## Bi3GaO6 in P21/c, (001) surface, 8.1 Å film
HISS+SOC results
electron affinity χ: 2.66 eV